Calculated properties

Task: estimate the r2SCAN result for a Zn atom (bonded to 3 O; to 4 O without the defect; 2.73 Å from the defect) at interstitial H (charge -1; as a hydroxyl; nearest metals Zn at 2.5 Å, In at 2.7 Å, Zn at 2.7 Å, Zn at 2.8 Å and In at 3.1 Å) in non-crystalline In–Ga–Zn oxide with [In]:[Ga]:[Zn] = 2:1:3 (remark: such values missed their lab check; a learned potential made the glass; metals trap two of the electrons, and in HSE06 such forms are almost never as stable as charge +1; includes a lasting rearrangement of the glass).
Answer: C_Q (e²qQ/h) of ⁶⁷Zn 50.2 MHz and electric-field-gradient (EFG) asymmetry η 0.32

Q: What does rev-vdW-DF2 give for SiH2Cl adsorbed on Ru/Si-terminated CsCl-type RuSi(110) precovered with 6.2 CO per nm² (0.97 nm² cell)?
A: The nearest-neighbour Si_ads–Ru_surf distance is 2.38 Å, the d_min(Si_ads-Si_surf) is 2.90 Å, the nearest-neighbour H_ads–Ru_surf distance is 1.77 Å, the largest Si-H bond length inside the adsorbate is 1.67 Å and the d(Si–Cl) in the adsorbate is 2.09 Å.

Q: What does B3LYP-D4/C-PCM give for the second intermediate in the aqueous cleavage of the Si-N bond of Si(NHSiH3)2(NH2)-NH2 (a cluster model of silicon nitride) by OH⁻ with N(CH3)4⁺ (3 further explicit waters, etchant at 1 mol/L, its parts already together, associative path; at this point: adduct)?
A: The Si(central)–N(leaving) bond length is 2.038 Å, the Si–O distance to the incoming group is 1.763 Å and the bond angle between the newly attached and departing groups is 178 degrees.

Q: What does HSE06 give for a Cr substitutional on Ti in tetragonal SrTiO3 (I4/mcm) (charge -1, spin 3/2, about C1 symmetry, nucleus: O with 2 Ti at 1.89 to 2.03 Å and 3 Sr at 2.71 to 2.78 Å, 4.31 Å from the atom with the most spin, mean of 2 alike) (remark: some of the distortion may be the host's own; its structure isn't quite that of the measured centre)?
A: The ¹⁷O principal hyperfine coupling constant (smallest in magnitude) is 0.15 MHz, the ¹⁷O principal hyperfine coupling constant (middle by magnitude) is 0.15 MHz, the largest-magnitude principal value of the ¹⁷O hyperfine tensor is -0.54 MHz and the core correction A1c to the ¹⁷O Fermi-contact hyperfine coupling is 0.07 MHz.

Task: estimate the PBEsol on HSE06 geometries result for the Sr-vacancy pair (Sr_Hf–V_O) in monoclinic HfO2 (charge +1, spin 1/2, on the O site with 3 Hf at a mean 2.08 Å, about C1 symmetry, nucleus: O with 3 Hf at 2.04 to 2.20 Å, 2.97 Å from the atom with the most spin) (remark: this charge is never the stable one).
Answer: Fermi contact hyperfine coupling a_iso of ¹⁷O -1.77 MHz, anisotropic ¹⁷O hyperfine coupling constant b (A∥ = a + 2b) -4.97 MHz, eQV_zz/h at the ¹⁷O nucleus 1.02 MHz and Voronoi spin population of the atom 0.031 electrons

Task: estimate the PBEsol result for the band of the antisymmetric Ta-N stretch of NH bonded to three Ta (the lower in wavenumber of 2 such; 17 modes per cell) on θ-TaN(0001), with a full layer of NH in the places of the next N (cell area 0.9 nm²) (remark: an idealized termination).
Answer: average bond length for the stretching mode 2.093 Å

Task: estimate the binary-encounter-Bethe (BEB) theory on G0W0 levels//ωB97X-D3(BJ) result for gaseous AlMe(SiH3) (name: methyl(silyl)aluminium) (remark: not checked against measurements).
Answer: ⟨σ_ion v⟩ for Maxwellian electrons at kT_e = 2 eV 8.8e-16 m³/s, ⟨σ_ion v⟩ for Maxwellian electrons at kT_e = 3 eV 5.1e-15 m³/s, ⟨σ_ion v⟩ for Maxwellian electrons at kT_e = 5 eV 2.6e-14 m³/s and ⟨σ_ion v⟩ for Maxwellian electrons at kT_e = 10 eV 1.1e-13 m³/s

Q: What does r²SCAN+rVV10//rev-vdW-DF2 give for the reaction RuCl2(CO)3* → RuCl2(CO)2* + CO* on Ru(0001) precovered with 11.8 Si per nm² (1.02 nm² cell) (remark: the same calculation in rev-vdW-DF2 missed its lab check on clean surfaces' barriers; the surface itself rearranges; an adsorbed state may be short-lived; it may split as it lands; the layer has a lower arrangement that the search missed; the barrier may be too high, as the path starts above the reactants' lowest state; the layer rearranges into a lower form than its reference)?
A: The transition-state energy relative to the adsorbed reactant is 1.15 eV.

Task: estimate the r²SCAN+rVV10 result for the reaction GaMe3 → GaMe2* + Me* (dissociative adsorption) on bare monoclinic ZrO2(-111) (1.33 nm² cell) (remark: this method missed its lab check on barriers; the saddle may be that of another motion).
Answer: E(TS) − E(adsorbed reactants) 0.57 eV, ΔE‡ relative to separated reactants -1.00 eV, barrier ΔE‡ to the back reaction 0.14 eV and largest energy rise from any state to any later state along the reaction coordinate 0.57 eV

Task: estimate the ωB97M-V//ωB97X-D3(BJ) result for the gas-phase ion-pair formation e⁻ + Cu(NMe2) → Cu⁻ + NMe2⁺ (rearranged) + e⁻ (remark: not checked against measurements).
Answer: thermochemical threshold at 0 K 6.53 eV

Task: estimate the r2SCAN result for an Os substitutional on Al in wurtzite AlN (P63mc) (total magnetic moment 1 μB for q = +2 and 0 μB for q = +1) (remark: this method missed its lab check).
Answer: double donor level (+2/+1) above Ev 0.96 eV and double donor level (+2/+1) below Ec 3.95 eV

Task: estimate the PBE0-D3(BJ)//ωB97X-D3(BJ) result for the protolytic ligand substitution of WBr5(g) with (CH3)3CNH2(g) that produces W((CH3)3CNH)Br4(g) and releases HBr(g) (remark: the same calculation in ωB97M-V missed its lab check on transition metals' reaction enthalpies; strong spin-orbit coupling is left out).
Answer: 298 K reaction enthalpy -15.0 kJ mol⁻¹

Q: What does transition-state theory with Eckart tunneling on PBE0-D3(BJ)//ωB97X-D3(BJ) (ωB97X-V for some structures) give for the gas-phase ligand exchange WH(O)F3 + AlH3 → WH2(O)F2 + AlH2F (remark: not checked against measurements; in ωB97M-V at 300 °C it's limited by collisions, so only an upper bound; overstated, as the saddle lies below the reactants; the pair may be trapped as a complex)?
A: The base-10 logarithm of the limiting high-pressure rate constant k∞ in cm³ molecule⁻¹ s⁻¹ at 100 °C is -9.4, the base-10 logarithm of the limiting high-pressure rate constant k∞ in cm³ molecule⁻¹ s⁻¹ at 200 °C is -9.3, the base-10 logarithm of the limiting high-pressure rate constant k∞ in cm³ molecule⁻¹ s⁻¹ at 300 °C is -9.3 and the base-10 logarithm of the limiting high-pressure rate constant k∞ in cm³ molecule⁻¹ s⁻¹ at 400 °C is -9.2.

Task: estimate the HSE06 result for Co on Hf's site in HfZrO4 (Cmmm) (with the pure elements as reservoirs) (remark: a hybrid suits this metal reservoir poorly; not checked against measurements).
Answer: formation energy ΔEf with the Fermi level at the center of the bandgap 6.89 eV, favoured charge state with the Fermi energy at the middle of the band gap -2 e, formation energy in the +3 charge state with the Fermi level at the valence band maximum 8.00 eV, formation energy in the +2 charge state with the Fermi level at the valence band maximum 8.27 eV, formation energy in the -1 charge state with the Fermi level at the valence band maximum 10.43 eV and formation energy in the -2 charge state with the Fermi level at the valence band maximum 12.25 eV

Task: estimate the HSE06 ΔSCF on r²SCAN geometries result for an In atom (with a share of the trapped electrons; neighbours O at 2.15, 2.18, 2.33 and 2.50 Å; H at 2.40 Å; nearest metal Zn at 2.94 Å; 1.75 Å from the defect) at an O vacancy holding one H (charge -1; as H on metal; the missing O was bonded to 1 In and 3 Zn; nearest metals In at 1.7 Å, Zn at 1.9 Å, Zn at 2.0 Å, Zn at 2.2 Å and Zn at 3.1 Å) in amorphous indium zinc oxide with an atomic In:Zn ratio of 1:3 (remark: not checked against measurements; a learned potential made the glass; it may ionize in a larger cell; metals trap two of the electrons, and in HSE06 such forms are almost never as stable as charge +1; without the cell's charged background, about 0.2 eV higher per unit of positive charge).
Answer: indium 3d core-level binding energy minus its mean value in the film without defects -0.59 eV

Q: What does r2SCAN give for the (001) BaTiO3 surface (P4mm) (tetragonal perovskite structure, 16.5 Å slab, relaxed in the 1×1 cell, cut between atomic planes 1.97 Å apart, with O outermost on one side and Ba on the other, on the side cut with O outermost, for the O atom 2.01 Å below the outermost atom) (remark: in r2SCAN the structure is unstable, or nearly so, even before it's strained; may depend on the slab's thickness)?
A: The out-of-plane displacement Δz from the bulk site (positive outward) is -0.11 Å, the displacement parallel to the surface from the ideal bulk site is 0.03 Å, the partial charge from Bader analysis is -1.27 e and the minimum O-Ti distance is 1.847 Å.

Task: estimate the TASK on r²SCAN geometries result for Sn-doped MgZnO2 (Pmc2₁), 6.25% Sn_Zn, 1.3×10²¹ cm⁻³ (chemically ordered alloy, periodic neutral impurities, r2SCAN lattice of the undoped host, spin-orbit coupling neglected) (remark: not checked against measurements).
Answer: dopant-induced energy shift of the lowest-lying state split from the valence-band edge -0.263 eV, spectral weight w of the lowest-lying state split from the VB edge 8 %, Ev(doped) − Ev(undoped) for the second-lowest sublevel of the split edge 0.017 eV and spectral weight w of the second-lowest-lying state split from the VB edge 77 %

Task: estimate the ωB97X-D3(BJ) result for the transition state of the gas-phase ligand exchange Cu(acac)2 + Al(C2H5)3 → Cu(C2H5)(acac) + Al(C2H5)2(acac) (doublet path, step 2 of 2; acac: acetylacetonate).
Answer: Al-O bond distance (bond that forms during the reaction) 1.83 Å and Mayer bond order of the Al–O bond formed in the reaction 0.89

Task: estimate the RPBE on rescaled r²SCAN geometries result for P trapped at a vacancy of Ru in RuO2 (P42/mnm) (remark: not checked against measurements; run without spin, though r2SCAN would give the crystal moments).
Answer: common logarithm of the vacancy content per matrix atom that puts half of the P in P–vacancy complexes at 100 °C -53.1, common logarithm of the vacancy content per matrix atom that puts half of the P in P–vacancy complexes at 400 °C -29.6 and common logarithm of the vacancy content per matrix atom that puts half of the P in P–vacancy complexes at 800 °C -18.7

Task: estimate the ωB97M-V//ωB97X-D3(BJ) result for the gas-phase silylation Cu(P(CH3)3)(acac) + Si2H6 → Cu(P(CH3)3)(SiH3) + SiH3OC(CH3)(CHC(CH3)(O)) (acac: acetylacetonate) (remark: not checked against measurements).
Answer: enthalpy barrier at 298 K with respect to the free reactants on the singlet potential energy surface 60.0 kJ mol⁻¹

Task: estimate the r2SCAN result for a Zn atom (bonded to 3 O; to 4 O without the defect; 2.53 Å from the defect) at an O vacancy with one H 2.3 Å away (charge -1; as H on metal; the missing O was bonded to 2 Ga and 1 Zn; the metals nearest to the vacant site are Ga at 1.6 Å, Ga at 1.8 Å, Zn at 2.5 Å, Zn at 2.9 Å and Zn at 3.3 Å) in amorphous Ga-Zn oxide (Ga:Zn = 1:5) (remark: such values missed their lab check; a learned potential made the glass; metals trap two of the electrons, and in HSE06 such forms are almost never as stable as charge +1).
Answer: C_Q (e²qQ/h) of ⁶⁷Zn 45.5 MHz and electric-field-gradient (EFG) asymmetry η 0.52

Q: What does HSE06-D3(BJ)//r²SCAN+rVV10 give for the reaction O-H* + W(NtBu)2(NMe2)2 → O-W(NtBu)(NHtBu)(NMe2)2* (addition across a double bond) on α-cristobalite SiO2(101) with 4.9 single silanols per nm² (1.63 nm² cell) (remark: not checked against measurements)?
A: The E_ads before reaction (negative = bound) is -1.20 eV, the ΔE_rxn (separated reactants → product) is -1.49 eV and the reaction energy referenced to the separated reactants, for the most favourable site found is -1.66 eV.

Q: What does r2SCAN give for vacancy-assisted K migration in Ta2AlC (P63/mmc) (replacing aluminum, with an aluminum-site vacancy as its partner) (remark: not checked against measurements)?
A: The vacancy–solute binding energy, positive for attraction is 0.67 eV.

Q: What does r²SCAN+rVV10 give for the band of the symmetric Ti-O stretch of O bonded to three Ti (mixed with the symmetric Ti-O stretch of OH bonded to three Ti; the higher in wavenumber of 2 such; one mode per cell) on TiN(111), with a full layer of O in the places of the next N, and H on one O in three (0.9 nm² cell) (remark: such values missed their lab check in r2SCAN+rVV10; an idealized termination)?
A: The harm. freq. is 628 cm-1 and the harmonic wavenumber after deuteration (H → D) is 626 cm-1.

Q: What does r2SCAN give for the Ge-P pair (Ge_Si–P_Si) in β-Si3N4 (energetically preferred configuration in each charge state) (remark: not checked against measurements)?
A: The relaxation volume in charge state +1 with the Fermi level at the valence band maximum is 1.1 Å³, the charge-state +1 relaxation volume, Fermi level pinned to the conduction band edge is 3.4 Å³, the strain derivative of the defect formation energy, dE_f/dε, for biaxial tension in the (001) plane, q = +1, EF at the VBM is -43 meV/%, the strain derivative of the defect formation energy for uniaxial stress along [100] (tensile strain positive), charge state +1, EF at the VBM, minimum over defect orientations is -24 meV/% and the maximum strain derivative of the defect formation energy over orientations, uniaxial tension along [100], charge state +1, Fermi level at the VBM is -3 meV/%.

Q: What does TASK on r²SCAN geometries give for Zn2SnO4 (P4122) with 6.25% of the Zn sites occupied by W (1.5×10²¹ cm⁻³) (neutral impurity under periodic boundary conditions, site surrounded by 6 O, site-symmetry group 2, cell held at the undoped r2SCAN lattice, without spin-orbit coupling) (remark: not checked against measurements)?
A: The change in energy with doping of the lowest level split from the top of the valence band, for majority spin is -0.454 eV, the spectral weight carried by the lowest level split from the top of the valence band, for majority spin is 10 %, the change in energy with doping of the next-to-lowest level split from the top of the valence band, for majority spin is -0.092 eV, the VBM spectral weight in the second lowest of its split levels (majority spin) is 42 %, the dopant-induced energy shift of the third-lowest component of the split VBM, majority-spin channel is 0.005 eV and the percentage spectral weight of the third-lowest split VBM level, majority-spin channel is 30 %.

Task: estimate the r2SCAN result for InAlP2 (P-4m2) with Be on 6.25% of the Al sites (6.8×10²⁰ cm⁻³) (ordered alloy, periodic array of neutral dopants, at the undoped r2SCAN lattice, no spin-orbit coupling) (remark: not checked against measurements).
Answer: Ω_cell × rms hole–dopant matrix element Mkk′ for k and k′ 0.55 Å⁻¹ apart at 0.19 eV from the band edge 24 eV Å³

Task: estimate the rev-vdW-DF2 result for CH3CC* → CH2CC* + H* on the Si-terminated Mo5Si3(110) surface (remark: the barrier may be too low, as DFT didn't follow the whole path).
Answer: length of the breaking C-H bond in the transition state 1.62 Å, ν‡ (magnitude of the imaginary frequency, fixed slab) 556 cm-1, net atomic Bader charges summed over the adsorbate in the transition state -1.67 e and ZPE correction to the forward barrier -0.12 eV

Q: What does transition-state theory with Eckart tunneling on ωB97M-V//ωB97X-D3(BJ) give for the gas-phase protolysis Ni(EtCp)2 + N2H4 → Ni(NH2NH)(EtCp) + EtCpH (EtCpH: 1-ethylcyclopentadiene) (remark: this method missed its lab check on rates; needs a change of spin, so may be far slower)?
A: The log10 reaction probability per collision (100 °C, triplet channel, high-pressure limit) is -23.1, the log10 reaction probability per collision (200 °C, triplet channel, high-pressure limit) is -19.4, the log10 reaction probability per collision (300 °C, triplet channel, high-pressure limit) is -17.0 and the log10 reaction probability per collision (400 °C, triplet channel, high-pressure limit) is -15.2.

Task: estimate the r2SCAN result for Ga on Mg's site next to N on O's site in MgO (Fm-3m) (charge 0, atom: Ga with 1 N at 1.92 Å and 5 O at 2.10 to 2.11 Å, part of the defect).
Answer: Ga Bader charge q (ground state) 1.81 e

Task: estimate the G0W0@ωB97X-D3(BJ)//ωB97X-D3(BJ) result for gaseous AsMe3 (name: trimethylarsine) (remark: not checked against measurements).
Answer: BE of occupied level 7 (levels counted from the highest, degeneracies grouped) 22.2 eV and BE of occupied level 8 (levels counted from the highest, degeneracies grouped) 23.6 eV

Task: estimate the result of a mean-field microkinetic model on optB88-vdW//rev-vdW-DF2 (worse than guessing on published processes) for thermal atomic layer deposition of NiSi2 from nickelocene and then Si3H8 on the silicon-terminated NiSi2(111) surface (doses: 10 Pa for 2 s then 100 Pa for 10 s, with 5 s purges) (remark: this model missed its lab check; growth from the precursor alone may be false; the model has no sink for the precursor's carbon, so any that stays limits growth; self-limited growth, with solid SiC favoured).
Answer: net GPC (Ni, 400 °C) 3.4 atoms/nm² and net GPC (Si, 400 °C) 6.8 atoms/nm²